Simulation summary

the reaction CH3C(CH2)C(CH3)CHO* → CH3C(CH)C(CH3)CHO* + H* on Ru(10-15) by r2SCAN+rVV10//rev-vdW-DF2 (remark: not checked against measurements) → reaction energy (each species adsorbed separately) 0.16 eV
Si-substituted anatase TiO2 (1 Si on Ti sites per 8 formula units), (101) film at -2% biaxial strain, space group Cm, the ideal anatase cell's axes by PBEsol (remark: the same calculation in r2SCAN+rVV10 missed its lab check; r2SCAN+rVV10 missed a lab check of how strain shifts anatase's soft mode) → soft-mode frequency along a 255 cm-1, soft-mode frequency along b 278 cm-1, soft-mode frequency along c 368 cm-1, soft-mode share of the ionic permittivity along a 0.18, soft-mode share of the ionic permittivity along b 0.25, soft-mode share of the ionic permittivity along c 0.38
amorphous oxide of In and Zn in the atomic ratio 2:1, O atom (bonded to 1 In and 2 Zn; 1.71 Å from the defect) at interstitial H (charge -1; as a hydroxyl; nearest metals In at 2.6 Å, Zn at 2.7 Å, In at 2.7 Å, In at 2.7 Å and Zn at 2.8 Å) by LAK on r2SCAN geometries (remark: such values missed their lab check; a learned potential made the glass; it may ionize in a larger cell; metals trap two of the electrons, and in HSE06 such forms are almost never as stable as charge +1) → quadrupole coupling C_Q of ¹⁷O 3.45 MHz
hydroxylated α-cristobalite SiO2(101) (single silanols, 4.9 OH/nm²), band of the rock of CH3 bonded to N (the lower in wavenumber of 2 such; 4 modes per cell) at the reacting site after the step O-H* + Hf(NEtMe)4 → O-Hf(NEtMe)3* + HNEtMe, A_cell = 1.6 nm² by r2SCAN+rVV10 (remark: such values missed their lab check in r2SCAN+rVV10; the product may have lower forms) → harmonic wavenumber (intensity-weighted mean) 1121 cm-1
amorphous oxide of Ga and Zn in the atomic ratio 5:1, O atom (bonded to 4 Ga; to 3 Ga without the defect; 3.44 Å from the defect) at an O vacancy (charge 0; the missing O was bonded to 3 Ga; nearest metals Ga at 1.5 Å, Ga at 1.6 Å, Ga at 2.2 Å, Ga at 3.4 Å and Ga at 3.7 Å) by LAK on r2SCAN geometries (remark: such values missed their lab check; a learned potential made the glass) → quadrupole coupling C_Q of ¹⁷O 1.76 MHz
the aqueous equilibrium [Ba(H2O)9]²⁺ + Cl⁻ ⇌ [BaCl(H2O)7]⁺ + 2 H2O by r2SCAN-D4/SMD//B3LYP-D4 with no outer waters (remark: the same calculation in ωB97M-V/SMD missed its lab check; the method's mean absolute error on like measurements is 8.8 log units) → log10 of the binding constant at 25 °C 4.7
amorphous 1:1:4 indium-gallium-zinc oxide, Zn atom (bonded to 5 O at 1.95 to 2.22 Å), no defects, quench #2 by HSE06 on r2SCAN geometries (remark: such values missed their lab check; a learned potential made the glass) → quadrupole coupling C_Q of ⁶⁷Zn -11.5 MHz
SO2(OH)⁺ → SO2⁺ + OH (gas phase) by ωB97M-V//ωB97X-D3(BJ) (remark: not checked against measurements) → dissociation energy at 0 K 3.95 eV
isolated slab with 5 metal-atom layers built from bulk ferroelectric Pca21 HfO2 in the (111) orientation, polar along c, each face carrying 4 NH in place of 4 O per 45 Å² by r2SCAN+rVV10 (remark: not checked against measurements) → mean cation Bader charge in cation layer 1 (counted from the polarization's positive face) 2.54 e, mean cation Bader charge in cation layer 2 (counted from the polarization's positive face) 2.66 e, mean cation Bader charge in cation layer 3 (counted from the polarization's positive face) 2.66 e, mean cation Bader charge in cation layer 4 (counted from the polarization's positive face) 2.63 e, mean cation Bader charge in cation layer 5 (counted from the polarization's positive face) 2.57 e
polar orthorhombic (Pca21) ZrO2 with Gd on 6.25% of the cation sites and compensating vacancies on 1.56% of the O sites, (001) film, εxx = εyy = +2%, single SQS cell (Zr30Gd2O63) by r2SCAN+rVV10 → mean Bader charge of Gd 2.22 e, mean Bader charge of Zr 2.69 e, mean Bader charge of O -1.35 e
zinc blende GaP (space group F-43m), substitutional C impurity at the Ga site, defect charge -1, C relaxes away from the ideal site by HSE06 (remark: from a small supercell, whose images affect the defect strongly) → on-site force constant of C (softest direction) 4.2 eV/Å², on-site force constant of C (intermediate direction) 23.2 eV/Å², on-site force constant of C (stiffest direction) 23.2 eV/Å²
TaSi2 (space group P6222), Ni on Ta's site by r2SCAN + defect scattering theory (remark: not checked against measurements) → residual resistivity in the dilute limit (averaged over directions) 85.1 μΩ cm per at.%, residual resistivity in the dilute limit (along a) 101 μΩ cm per at.%, residual resistivity in the dilute limit (along c) 52.4 μΩ cm per at.%
conversion of surface-bound MoO2Br2 and Si(CH3)3 into surface-bound MoO2Br and SiBr(CH3)3 on Mo(110) by r2SCAN+rVV10//rev-vdW-DF2 (remark: the same calculation in rev-vdW-DF2 missed its lab check; the saddle is only one stage's, and another may be higher; DFT didn't follow the whole path) → activation barrier from the separately adsorbed reactants 2.57 eV
zinc blende GaAs (space group F-43m), Ga vacancy defect, charge -2, spin 1/2, about C3v symmetry, nucleus: As with 4 Ga at 2.45 to 2.48 Å, 4.03 Å from the atom with the most spin, mean of 3 alike by HSE06 (remark: sensitive to the k-mesh; the isotropic part lacks core polarization; in a test radical the isotropic part was over 25% off the all-electron value) → principal ⁷⁵As hyperfine value (smallest in size) 10.2 MHz, principal ⁷⁵As hyperfine value (middle in size) 11.2 MHz, principal ⁷⁵As hyperfine value (largest in size) 61.9 MHz
gaseous CF3CH=CHF⁻, doublet, anion of: (E)-1,3,3,3-tetrafluoropropene by ωB97X-D3(BJ) (remark: the ion is at best metastable) → zero-point energy 1.233 eV
low-density a-InGaZnO4 containing one V_O, ρ = 5.53 g cm⁻³, realization no. 1 of the 168-atom cell by HSE06 (remark: a learned potential made the glass; not checked against measurements; the RPA puts such levels lower in energy) → transition level below conduction band (+2/0, between each charge's most stable site) -0.06 eV
Al2O3 (amorphous, 7.2 surface OH per nm²), O atom (bonded to H and C, and to Al of the surface) of intact adsorbed BuOH, at a coverage of 0.90/nm² by r2SCAN ΔSCF on r2SCAN+rVV10 geometries (remark: not checked against measurements; one small patch, and a learned potential made the glass; the surface is metastable, as it has a lower form) → core-level O 1s binding-energy shift (relative to O bonded to H and C in gaseous BuOH) 0.85 eV, initial-state part of the O 1s shift (relative to O bonded to H and C in gaseous BuOH) 2.09 eV, final-state (screening) part of the O 1s shift (relative to O bonded to H and C in gaseous BuOH) -1.24 eV
cubic Ge (space group Fd-3m), substitutional Ga on the Ge site at the Lomer dislocation core, Burgers vector 1/2⟨110⟩, line along ⟨110⟩, glide plane (001), core structure: 5/7 ring, one defect per 16.1 Å of line by r2SCAN (remark: the crystal between the cell's cores is strongly sheared) → distance from Ga to its nearest atom (at the core, charge -1) 2.51 Å, Löwdin charge of Ga (at the core, charge -1) -0.07 e, distance of its best site from the core's centre (charge -1) 2.9 Å, excess Voronoi volume of its best site in the clean core (charge -1) 22.3 %
gas-phase dissociative ionization e⁻ + HfCl(OMe)2 → Hf(OMe)2 + Cl⁺ + 2 e⁻ by B2GP-PLYP-D3(BJ)//ωB97X-D3(BJ) (remark: not checked against measurements) → thermochemical threshold energy at 0 K 17.96 eV
the reaction MoOBr4* → MoOBr3* + Br* on Mo/Si-terminated tetragonal MoSi2(110) by RPBE//rev-vdW-DF2 (remark: the barrier may be too low, as DFT didn't follow the whole path) → activation barrier from the adsorbed reactant 0.31 eV, energy of the transition state relative to the gas-phase reactant -3.22 eV
one Rh atom on free-standing monolayer 1T-PtSe2 with two Se vacancies, one in each face and as close as they can be by RPBE on r2SCAN+rVV10 geometries (remark: the same calculation in r2SCAN+rVV10 missed its lab check) → energy relative to the free atom (at the transition state for passing through) -2.52 eV, energy relative to an adatom on the pristine sheet (at the transition state for passing through) -0.03 eV
CHCCHC(a) → CCHCC(a) + H(a) on the Ir(211) facet by optB88-vdW//rev-vdW-DF2 (remark: not checked against measurements) → reaction energy (each species adsorbed separately) 0.19 eV
cubic Al-Sc compound Al3Sc (space group Pm-3m), freestanding 1.89-nm-thick (111)-oriented thin film, 8 atomic planes, ordered array of 3.5 H adatoms per nm² on the upper surface, at 300 K, current flow in the [10-1] direction, resolved by projecting onto atom-centered spheres by r2SCAN → share of the ballistic conductance (layer 6 from the top, Al/Sc) 10.7 %, share of the ballistic conductance (layer 7 from the top, Al/Sc) 14.8 %, share of the ballistic conductance (layer 8 from the top, Al/Sc) 16.5 %
beta-Ga2O3 (space group C2/m), interstitial C, net spin 0 μB at charge 0 and 1 μB at charge -1, in a metastable form at charge 0 by HISS (remark: a lower electronic state was found; one vibration describes it poorly; the host also self-traps holes; such barriers missed their lab check, and real ones can be far lower) → classical capture barrier from the configuration-coordinate curves (hole capture at charge -1) 2.31 eV